DFT results

wurtzite GaN (P63mc), Sc on Ga's site next to interstitial N, charge +1, Cs symmetry; RPBE at r²SCAN's lattice; d(N–N) at the defect: 1.265 Å